Computed values

Task: estimate the r2SCAN result for a Ga atom (bonded to 4 O at 1.81 to 1.89 Å) in low-density non-crystalline InGaZnO4 (mass density 5.53 g/cm³) (defect-free, melt-quenched sample 6) (remark: such values missed their lab check; a learned potential made the glass).
Answer: nuclear quadrupole coupling constant C_Q of ⁷¹Ga 13.2 MHz and asymmetry ηQ of the quadrupole coupling tensor 0.36

Task: estimate the HSE06 result for V_O in a monoclinic-HfO2(010) stack between W(110) electrodes (interface 2, 1.3 Å from the electrode's outermost plane, site bonded to 1 Hf and 3 W, 9.4×10¹³ /cm²) (remark: one site in one model).
Answer: ΔN_Bader of the electrode due to the defect (positive for electrons gained) 0.98

Task: estimate the r²SCAN ΔSCF on r²SCAN+rVV10 geometries result for a surface Mo atom (bonded to 10 Mo, and to N of the adsorbate; 0.1 Å above the adsorbate-free surface's top heavy atom) beside intact adsorbed NH3 on bare Mo(110) (coverage 0.89 per nm²).
Answer: Mo 3d5/2 binding energy (referenced to the Fermi level, calibrated to one measured line) 227.85 eV, Mo 3d5/2 CLS relative to the substrate component -0.04 eV, initial-state contribution to the Mo 3d5/2 core-level shift relative to the substrate peak 0.11 eV and final-state contribution to the Mo 3d5/2 core-level shift relative to the substrate peak -0.15 eV

Q: What does r²SCAN + Boltzmann transport with a constant mean free path give for tetragonal BaNi2P4 (r2SCAN lattice parameters and atomic positions) (remark: not checked against measurements)?
A: The Δρ⊥/ρ0 (orbital, averaged over three axes, Bλ = 100 T·nm) is 2.5 %, the Δρ⊥/ρ0 (orbital, averaged over three axes, Bλ = 1000 T·nm) is 61 %, the longitudinal orbital magnetoresistance Δρ/ρ at Bℓ = 100 T nm, averaged over three axes is 1.0 % and the longitudinal orbital magnetoresistance Δρ/ρ at Bℓ = 1000 T nm, averaged over three axes is 16 %.

Task: estimate the HSE06-D3(BJ)//r²SCAN+rVV10 result for the etch step PF3(g) → F (on 1 Si) + PF2 (on 1 Si) (PF3 breaking its P-F bond) on buckled-dimer p(2×2) phase of the pristine Si(100) surface (1.18 nm² supercell) (remark: not checked against measurements; a higher saddle may lie on the way).
Answer: activation barrier relative to the adsorbed reactants 0.70 eV and transition state energy ETS referenced to the free reactants -0.29 eV

Task: estimate the r²SCAN+rVV10 result for wurtzite-structure AlN containing 16.7 at.% gallium and 16.7 at.% yttrium relative to total cations (cell and ions relaxed to zero stress, single Al32Ga8Y8N48 SQS cell) (remark: this method missed its lab check).
Answer: kt² 8.5 %

Task: estimate the RPBE result for the Al adatom on Al/Au-terminated fluorite AuAl2(110) (ideal cut) (remark: the same calculation in r2SCAN missed its lab check on pure metals' adatoms; this ideal face wouldn't be stable in equilibrium).
Answer: migration barrier along [-110] 0.55 eV and barrier height for migration crosswise to [-110] 1.05 eV

Q: What does r²SCAN+rVV10 give for the reaction AsH3(g) → AsH2* + H* (dissociative adsorption; AsH2 goes to the Ge atom and H to the Si atom) at the two atoms of one dimer (bare Si and bare Ge) on Si0.5Ge0.5 (001) 2x1, clean, fully strained to Si, in-plane strain −2.0% (surface cell area 2.36 nm²) (remark: one random arrangement of the alloy)?
A: The length of the newly formed As-Ge bond in the product is 2.44 Å and the length of the newly formed H-Si bond in the product is 1.49 Å.

Q: What does rev-vdW-DF2 give for an ordered monolayer of the phosphonic acid C8H19O3P (R-PO(OH)2 → RPO3H* + ½ H2, R = octyl) on clean (100) facet of TiN (3.2 molecules/nm², 2 per cell) (remark: this kind of calculation missed its lab check; such tilts were far too large)?
A: The mean chain tilt from the substrate normal is 56.5 degrees.

Q: What does HSE06 (partly with r²SCAN force constants) + T-matrix and Boltzmann transport give for a vacancy on Zn's site in wurtzite ZnO in P63mc (charge -2, no free-carrier scattering, 1e20 defects/cm³) (remark: the same calculation in r2SCAN missed its lab check on dopants that give free carriers; the defect's scattering is probably a little low; a lower structure may have been missed; this charge state may not be the stable one; rough, as an atom is too loosely held to be harmonic)?
A: The ⟨τph-def⁻¹⟩ at 1.5 THz is 51 ns⁻¹, the ⟨τph-def⁻¹⟩ at 2 THz is 47 ns⁻¹, the ⟨τph-def⁻¹⟩ at 3 THz is 95 ns⁻¹ and the ⟨τph-def⁻¹⟩ at 4 THz is 89 ns⁻¹.

Q: What does r²SCAN on rescaled PBEsol geometries give for a free-standing 0.99 nm thick (0001) film of Co in P63/mmc (5 atomic layers) (remark: this method missed its lab check on elements' work functions)?
A: The workfunction ϕ is 4.95 eV.

Task: estimate the r²SCAN ΔSCF on HSE06 geometries result for a Si atom (bonded to 4 O at 1.60 to 1.62 Å; 5.4 Å into the amorphous SiO2 from the interface) in a stack of SiO2 on (11-20)-oriented SiC (4H polytype) (remark: atoms' shifts narrowly missed their lab check; one small model of the interface; the frozen core made Si's shifts 12% too large in test molecules; includes this model's interface dipole).
Answer: silicon 2p binding energy minus its average over the interior of the 4H-SiC 2.35 eV

Q: What does PBE0-D3(BJ) give for gaseous Hf(NMe2)3(OiPr)?
A: The d(Hf-N), centre to ligand is 2.034 Å, the d(Hf-O), centre to ligand is 1.930 Å, the IAO charge on the central Hf is 1.41 e and the Bader charge of the central Hf atom is 2.50 e.

Q: What does PBE0-D4//rev-vdW-DF2 give for solid Ga(iPr-guan)(NMe2)2 (molecular crystal, space group P21/c, Z = 4 in the primitive cell) (remark: the same calculation in rev-vdW-DF2 missed its lab check on differences between like compounds)?
A: The vibrationless sublimation energy Δ_subE at 0 K is 99.4 kJ mol⁻¹, the subl. enthalpy (298 K, ΔE_static − 2RT approximation) is 94.5 kJ mol⁻¹ and the D4 vdW part of the vibrationless sublimation energy is 107.2 kJ mol⁻¹.

Task: estimate the transition-state theory on CCSD(T)//PBE0-D3(BJ) result for the gas-phase reaction GaMe2(O2CH) → GaHMe2 + CO2 (remark: not checked against measurements).
Answer: log10 of the high-pressure-limit unimolecular rate constant k∞ in s⁻¹ at 200 °C -4.0, log10 of the high-pressure-limit unimolecular rate constant k∞ in s⁻¹ at 300 °C -0.9 and log10 of the high-pressure-limit unimolecular rate constant k∞ in s⁻¹ at 400 °C 1.3

Task: estimate the r²SCAN+rVV10 result for the polar Pca2₁ phase of Hf0.5Zr0.5O2 with 12.5 cat.% Gd and 12.5 cat.% Ta (cell and ions relaxed to zero stress, single Hf12Zr12Gd4Ta4O64 SQS cell).
Answer: ECN(Ta) 6.4, mean Ta bond length 2.038 Å, ECN(O) 3.3 and mean O bond length 2.133 Å

Q: What does B3LYP-D4/C-PCM with 12 explicit outer waters give for the aqueous species Ru(NO3)2(H2O)4⁺ (octahedral, doublet, ligand bound by 2 O; ligand, in any protonation state: nitrate)?
A: The average Ru–O bond distance to the ligand is 2.039 Å, the mean Ru–O(water) bond distance is 2.057 Å, the hydrogen-bond number NHB (donor: solute, acceptor: outer waters) is 6 and the number of solute–outer water hydrogen bonds with the solute as acceptor is 2.

Q: What does rev-vdW-DF2//r²SCAN+rVV10 give for the reaction OH* + EtSH → SEt* + H2O (surface group's replacement) on hydroxylated monoclinic HfO2(-111) surface with terminal and bridging OH densities of 2.3 and 2.3 nm⁻², respectively (surface cell area 1.31 nm²) (remark: not checked against measurements; the barrier may be largely the molecule's release from another site)?
A: The activation barrier relative to the adsorbed state is 0.34 eV, the relative energy of the transition state (zero = separated reactants) is -0.63 eV, the reverse reaction barrier relative to the adsorbed product state is 0.21 eV and the overall activation energy, largest rise from any state to a later one, with desorption included is 1.08 eV.

Q: What does r²SCAN-D4//ωB97X-D3(BJ) give for the gas-phase dissociative ionization e⁻ + CoCl2(NMe3) → CoCl2⁺ + NMe3 + 2 e⁻ (remark: not checked against measurements)?
A: The thermochemical onset at 0 K is 11.29 eV.

Q: What does PBEsol on HSE06 geometries give for a complex of Si-site As and O-site F in alpha-quartz silica (charge +1, spin 1/2, about C1 symmetry, nucleus: O with 2 Si at 1.64 Å, 2.59 Å from the atom with the most spin) (remark: this charge is never the stable one)?
A: The isotropic part of the ¹⁷O hyperfine tensor is -70.7 MHz, the A_dip(¹⁷O) (A∥ = A_iso + 2A_dip) is -18.3 MHz and the Voronoi spin population of the atom is 0.122 electrons.

Task: estimate the ωB97M-V//ωB97X-D3(BJ) result for gaseous La(iPrCp)⁻ (doublet, anion of: (isopropylcyclopentadienyl)lanthanum).
Answer: quartet-state electronic energy with respect to the doublet state 0.62 eV

Q: What does ωB97M-V//ωB97X-D3(BJ) give for the gas-phase dissociation In(SiMe3)Cl2⁺ → InCl2 + SiMe3⁺ (remark: not checked against measurements)?
A: The D(0 K) is 0.29 eV.

Task: estimate the ωB97X-D3(BJ) result for gaseous IrCp(NCMe)⁺ (doublet, cation of: (acetonitrile)(cyclopentadienyl)iridium).
Answer: E_ZPE 3.593 eV

Task: estimate the r²SCAN+rVV10 result for the reaction In(CF3COO)2* + CF3COOH(g) → In(CF3COO)3* + H* (on O) at a top In atom (originally bonded to 5 O) on bare bixbyite In2O3(111) (1.78 nm² cell) (remark: not checked against measurements; a state may be metastable).
Answer: reaction energy ΔE for taking up the ligand -1.99 eV